Calculated properties

Calculations on a C atom (bonded to 3 H and N; C-N 1.48 Å) of intact adsorbed Hf(NEtMe)4 on F-terminated α-cristobalite SiO2(101) (4.9 F/nm²) (coverage = 0.61/nm2) with r²SCAN ΔSCF on r²SCAN+rVV10 geometries (remark: not checked against measurements) yield a carbon 1s core-electron binding-energy shift relative to C bonded to 3 H and N in gaseous Hf(NEtMe)4, averaged over 4 such atoms of 0.82 eV, a C 1s ΔEi, initial-state part, relative to C bonded to 3 H and N in gaseous Hf(NEtMe)4, averaged over 4 such atoms of 1.49 eV and a final-state part of the C 1s binding-energy shift vs. the mean of 4 C atoms bonded to 3 H and N in gas-phase Hf(NEtMe)4 of -0.67 eV.
With PBEsol ΔSCF on r²SCAN+rVV10 geometries, we obtain for a C atom (in C5H7O2; bonded to O and 2 C; one of 2 alike) of reacted acetylacetone (enol) (split into C5H7O2 (on Zn) and H (on O)) on hydroxylated wurtzite ZnO(10-10) (OH_t 3.0 nm⁻², OH_br 3.0 nm⁻², H2O 3.0 nm⁻²) (coverage = 0.75/nm2) (remark: not checked against measurements; other products may be lower; less sure, as electrons probably drifted into a level that the hole pulls down) a ΔEB C 1s vs. gas-phase Hacac C bonded to O and 2 C (C–O 1.25 Å, C–C 1.43–1.50 Å) of -1.38 eV.
Calculations on a C atom (bonded to O and Ru; one of 2 alike) of intact adsorbed RuCpEt(CO)2 on hydroxylated m-HfO2(-111) with terminal and bridging OH coverages of 2.3 and 2.3 nm⁻² (coverage = 0.76/nm2) with r²SCAN ΔSCF on r²SCAN+rVV10 geometries (remark: not checked against measurements) yield a core-level C 1s binding-energy shift (relative to C bonded to O and Ru in gaseous RuCpEt(CO)2) of -0.01 eV, an initial-state part of the C 1s shift (relative to C bonded to O and Ru in gaseous RuCpEt(CO)2) of 0.86 eV and a final-state (screening) part of the C 1s shift (relative to C bonded to O and Ru in gaseous RuCpEt(CO)2) of -0.87 eV.
Calculations on a C atom (bonded to 3 H and C; one of 2 alike) of intact adsorbed iPrOH on amorphous Al2O3 with a surface OH density of 7.2 nm⁻² (coverage = 0.90/nm2) with HSE06 ΔSCF on r²SCAN+rVV10 geometries (remark: not checked against measurements; one small patch, and a learned potential made the glass; the surface is metastable, as it has a lower form) yield a C 1s core-level shift (CLS) relative to C bonded to 3 H and C in gas-phase iPrOH, averaged over 2 such atoms of 0.08 eV.
With HSE06 ΔSCF on r²SCAN+rVV10 geometries, we obtain for a C atom (bonded to 3 H and In; C-In 2.21 Å; one of 2 alike) of intact adsorbed InMe3 on β-Si3N4(10-10) with 4.5 NH2 and 4.5 NH per nm² (coverage 0.76 per nm²) (remark: not checked against measurements) a C 1s core-level shift (CLS) referenced to C with 3 H and one In as bonded neighbors in the free TMIn molecule of -1.72 eV.
Calculations on a C atom (bonded to 1 C at 1.58 Å and 3 Si at 1.91 to 1.93 Å; bonded to the added C; 2.1 Å into the 4H-SiC from the interface) at C on Si's site (charge 0; 0.9 Å into the 4H-SiC from the interface) in a stack of nitrided SiO2 on 4H-SiC(11-20) with r²SCAN ΔSCF on HSE06 geometries (remark: atoms' shifts narrowly missed their lab check; one small model of the interface) yield a C 1s CLS vs. the mean BE inside defect-free 4H-SiC of 0.61 eV.
Calculations on a C atom (bonded to 2 H, N and C) of intact adsorbed (3-aminopropyl)triethoxysilane on hydroxyl-covered monoclinic ZrO2(-111) with a bridging OH density of 4.5 × 10¹⁴ cm⁻² (coverage = 0.75/nm2) with r²SCAN ΔSCF on r²SCAN+rVV10 geometries (remark: not checked against measurements; a bond of the surface opens) yield a core-level C 1s binding-energy shift (relative to C bonded to 2 H, N and C in gaseous APTES) of -0.36 eV, an initial-state part of the C 1s shift (relative to C bonded to 2 H, N and C in gaseous APTES) of 0.81 eV and a final-state (screening) part of the C 1s shift (relative to C bonded to 2 H, N and C in gaseous APTES) of -1.17 eV.
With r²SCAN ΔSCF on r²SCAN+rVV10 geometries, we obtain for a C atom (bonded to H, O and 2 C; one of 4 alike) of intact adsorbed Ti(OiPr)4 on adsorbate-free Ir(111) (coverage = 0.63/nm2) (remark: not checked against measurements) a core-level C 1s binding-energy shift (relative to C bonded to H, O and 2 C in gaseous Ti(OiPr)4, after adding the adsorbate-free surface's work function) of -0.35 eV, an initial-state part of the C 1s shift (relative to C bonded to H, O and 2 C in gaseous Ti(OiPr)4, after adding the adsorbate-free surface's work function) of 2.02 eV and a final-state (screening) part of the C 1s shift (relative to C bonded to H, O and 2 C in gaseous Ti(OiPr)4, after adding the adsorbate-free surface's work function) of -2.37 eV.
With HSE06 ΔSCF on r²SCAN+rVV10 geometries, we obtain for a C atom (in C2H2; bonded to H and C, and to Si of the surface; one of 2 alike) of reacted C2H2 (inserted into a surface Si-Si bond) on Si(100)-(2×1) with one OH and one H coadsorbed on each dimer in a non-alternating arrangement along the row (coverage = 0.85/nm2) (remark: not checked against measurements; the surface is metastable, as it has a lower form; other products may be lower; less sure, as electrons probably drifted into a level that the hole pulls down) a C 1s core-level shift with respect to C bound to H and another C in gaseous C2H2 of -3.11 eV.
Calculations on a C atom (in C6H16NSi; bonded to 3 H and C; one of 4 alike) of reacted SiH3(NiPr2) (split into C6H16NSi (on O) and H (on Mo)) on half-monolayer (2×1) phase of O in triply coordinated sites on Mo(110) (coverage = 0.89/nm2) with RPBE ΔSCF on r²SCAN+rVV10 geometries (remark: not checked against measurements; other products may be lower; the hole is probably overscreened in this small cell) yield a work-function-corrected C 1s BE shift (adsorbate-free surface Φ added) relative to C bonded to 3 H and C in gas-phase SiH3(NiPr2) of 0.01 eV.
With r²SCAN ΔSCF on r²SCAN+rVV10 geometries, we obtain for a C atom (in C2H6Al; bonded to 3 H and Al, and to Pd of the surface) of the adsorbed product of the step AlMe3 → AlMe2* + Me* on bare Pd(111) (coverage 0.95 per nm²) (remark: not checked against measurements; the product may have lower forms) a C 1s CLS (reference: C bonded to 3 H and Al in TMAl gas, WF of the adsorbate-free surface added) of -0.78 eV, an initial-state part of the C 1s shift (relative to C bonded to 3 H and Al in gaseous AlMe3, after adding the adsorbate-free surface's work function) of 2.45 eV and a final-state (screening) part of the C 1s shift (relative to C bonded to 3 H and Al in gaseous AlMe3, after adding the adsorbate-free surface's work function) of -3.23 eV.
With PBEsol ΔSCF on r²SCAN+rVV10 geometries, we obtain for a C atom (in C8H23HfN4; bonded to 2 H and N, and to 3 W of the surface) of reacted Hf(NMe2)4 (split into C8H23HfN4 (on W) and H (on W)) on adsorbate-free W(110) (coverage = 0.88/nm2) (remark: not checked against measurements; other products may be lower) a core-level C 1s binding-energy shift (relative to C bonded to 3 H and N in gaseous Hf(NMe2)4, a mean over 8 such atoms, after adding the adsorbate-free surface's work function) of -0.43 eV.